Computed values

bixbyite In2O3, Zn-N pair (Zn(In)–N(O)), charge +3, spin 1/2, on the In site with 6 O at a mean 2.19 Å, about C1 symmetry, nucleus: In with 6 O at 2.12 to 2.31 Å, 3.39 Å from the atom with the most spin
functional: DFT-HSE06
NQCC of ¹¹⁵In: 178 MHz
electric field gradient asymmetry parameter: 0.40
local spin population from Voronoi analysis: 0.006 electrons
site-projected net spin of s character (PAW sphere): 0.002 electrons
Np↑ − Np↓ in the atom's PAW sphere: 0.003 electrons
d-projected spin magnetization within the atom's PAW sphere: 0.002 electrons